Q: What does r2SCAN+rVV10 give for the (10-1) surface plane of Zn2Sn2As3P (space group C2, monoclinic)?
A: The surface formation energy is 0.94 J m⁻².

Task: estimate the DFT (r2SCAN) result for V5Te4 (space group C2/m, monoclinic).
Answer: shear modulus G 32 GPa and tensile modulus 80 GPa

Task: estimate the r2SCAN+U result for SrMn2F6 (space group P-31m, trigonal).
Answer: mass density 3.76 g/cm^3 and energy above the lowest-energy combination of other phases 37 meV per atom

Task: estimate the DFT (r2SCAN) result for Co3Sn7 (space group Im-3m, cubic).
Answer: mass density 8.69 g/cm^3, energy above the lowest-energy combination of other phases 123 meV per atom, cohesion energy 3.58 eV atom⁻¹ and N(EF) 0.32 per eV per atom